Q: What does HSE give for elpasolite ScNaK₂F₆ in No. 225?
A: The calculated energy band gap is 9.29 eV.

Q: What does r²SCAN give for HgTeO₃ in No. 62?
A: The V/N is 16.1 A^3/atom.

Q: What does r²SCAN give for Cu₂LiO₃ in No. 59?
A: The formation energy from the elements is -1.08 eV atom⁻¹.

Q: What does r2SCAN+D4 give for rhombohedral YOF in No. 166?
A: The magnetic moment is 0.00 μB/atom.